| compound | space group | system | method | computed E_gap [eV] |
|---|---|---|---|---|
| monoclinic In2NbVO8 | P2, monoclinic | on the lattice of In2TaNbO8 | DFT-HSE06 | 3.3 |
| orthorhombic V2MoO8 | Cmm2, orthorhombic | -0.75% uniaxial strain along [100] | DD-r2SCANH | 2.3 |
| rhombohedral La2CF2 | R-3m, rhombohedral | - | vdW-DF-cx | 0.7 |
| trigonal Nb3Si5C8 | P3m1, trigonal | at 9 GPa | optPBE-vdW | 0.0 |